Simulation summary

Q: What does DFT-r2SCAN give for Sr₄ON (1 0 -2) (No. 10)?
A: The specific surface energy is 0.5 J/m^2.

Q: What does DFT-r2SCAN give for IrCr₃Cd₂S₈ (1 1 1) (No. 212) (remark: may be polar)?
A: The specific surface energy is 1.1 J/m^2.

Q: What does r2SCAN+rVV10 give for GdNaCs₂H₄F₂ (No. 139)?
A: The shear modulus is 17 GPa and the tensile modulus is 41 GPa.

Q: What does DFT-r2SCAN give for Mn₅Ge₂ (No. 72) (remark: the magnetic order is undecided)?
A: The largest local moment is 3.78 Bohr magnetons, the J_s is 0.28 T, the abs(P(E_F)) is 17 % and the magnetic energy difference ΔE = E_other − E_FM (lowest-energy other order) is -116 meV per magnetic atom.
In experiments on Mn5Ge2 (κ), the ordered moment is 2.18 μB (for Mn, first Mn sublattice). In experiments on Mn5Ge2 (κ, low-temperature phase), the saturation moment per atom is 0.14 μB (100 K, N-type ferrimagnet, compensation point 395 K).

Q: What does DFT-r2SCAN give for Pt4CuAg2Au5 (Amm2)?
A: The density is 17.41 g/cm^3, the energy relative to competing phases is 92 meV/atom, the atomization energy per atom is 4.12 eV atom⁻¹ and the DOS(E_F) is 0.42 per eV per atom.

Q: What does DFT-r2SCAN give for Mo₄In₂N₃ (No. 187)?
A: The V/N is 13 Å³/atom.

Q: What does DFT-r2SCAN give for HfScN (No. 156)?
A: The enthalpy of formation is -1.4 eV atom⁻¹.

Q: What does DFT-r2SCAN give for Hf₂Al₂MgY₂CaO₁₂ (No. 122)?
A: The V/N is 12 Å³/atom.

Q: What does DFT-r2SCAN give for FeSi (2 1 1) (No. 221) (spin-unpolarized)?
A: The specific surface energy is 2.3 J/m^2.

Task: estimate the DFT-PBEsol result for Ti₇S₈ (No. 38).
Answer: net magnetization 0.0 μ_B/atom

Q: What does DFT-HSE06 give for Pt₃Zn₄Ag₄O₁₂ (No. 160)?
A: The enthalpy of formation is -0.7 eV atom⁻¹.

Q: What does DFT-r2SCAN give for Cs3Na9(BO3)4 (P1)?
A: The density is 3.54 g/cm^3 and the atomization energy per atom is 4.63 eV atom⁻¹.